Calculated properties

Formula	Symmetry	Case	Method	Remark	Result
orthorhombic SnCSi<sub>2</sub>O<sub>8</sub>	Pmmm, No. 47	-	MACE-MPA-0 (machine-learned potential)	-	volume 9.2 Å³ per atom
TiTaW2	Cmm2	-	EAM (force field)	-	shear modulus (Hill average) 87.04 GPa; Young's modulus (Hill average) 228.6 GPa; Poisson's ratio (Hill average) 0.313; longitudinal speed of sound in a polycrystal 4.655 km/s; transverse speed of sound in a polycrystal 2.427 km/s; elastic Debye temperature 315.9 K
tetragonal CaZn<sub>2</sub>Ga<sub>2</sub>	P4/nmm, No. 129	-	PBE	-	density of states within about 0.2 eV of the Fermi level 0.330 states/eV per atom
hexagonal Ir<sub>3</sub>Ni<sub>3</sub>GeSi<sub>2</sub>	P-6, No. 174	(0001) biaxial strain, ε = -1.5%	PBE	-	volume 12.7 Å³ per atom
orthorhombic Li<sub>2</sub>CoC<sub>2</sub>O<sub>6</sub>	Fdd2, No. 43	-	PBE+U	-	largest spin moment on one atom 2.720 μB
rhombohedral Ti<sub>2</sub>CN	R-3m, No. 166	at a pressure of 10 GPa	GFN1-xTB (tight binding)	-	volume 9.2 Å³ per atom
WSSe	P-3m1	+4.5% shear strain between [1-100] and [11-20]	LDA	-	energy relative to the unstrained cell 10.93 meV/atom; shear stress 4.245 GPa
monoclinic PtPd<sub>2</sub>IrSi<sub>4</sub>	Pm, No. 6	-	LDA	doubtful: it includes the strain energy of another functional's geometry	formation energy -0.69 eV per atom
rhombohedral ScIn<sub>3</sub>O<sub>6</sub>	R3, No. 146	-	LDA	without LO-TO splitting	highest zone-center phonon frequency 622 cm⁻¹
trigonal Sn<sub>2</sub>SSe<sub>3</sub>	P3m1, No. 156	-	PBE+D3(BJ)	-	volume 24.8 Å³ per atom
α-BeI2	Ibam	+1.6% uniaxial strain along [001], other dimensions held	PBE+D3(BJ)	doubtful: a control may not isolate what it is meant to, or may not be quite as described	energy relative to the unstrained cell 0.780 meV/atom; uniaxial stress, positive in tension 0.499 GPa
rhombohedral Sn<sub>5</sub>S<sub>2</sub>Se<sub>3</sub>	R-3m, No. 166	uniaxial strain ∥ [100]: -3%	HSE06	-	calculated band gap 0.00 eV
rhombohedral Li<sub>2</sub>TaVO<sub>6</sub>	R-3, No. 148	-	MACE-MPA-0+D3(BJ) (machine-learned potential)	without LO-TO splitting	highest zone-center phonon frequency 858 cm⁻¹
GaScN2	P3m1	-	vdW-DF2	-	calculated band gap 1.01 eV
cubic KCuWCl<sub>6</sub>	F-43m, No. 216	at the lattice parameters of KNaWCl<sub>6</sub>	PBEsol	-	density of states within about 0.2 eV of the Fermi level 0.728 states/eV per atom
orthorhombic In<sub>2</sub>AlGaAs<sub>3</sub>Sb	Amm2, No. 38	Amm2 ordered phase, 50% dissimilar pairs	PBEsol	-	volume 26.8 Å³ per atom